Simulation summary

Compound	Symmetry	Method	Remark	Alloy formation enthalpy from the P4/mmm parent compounds BaO$_{10}$ and CaO$_{10}$ [meV/atom]
BaCaO20	I4/mmm	r2SCAN+D3(BJ)	doubtful: the cell and its end members may not have kept one structure	-6.758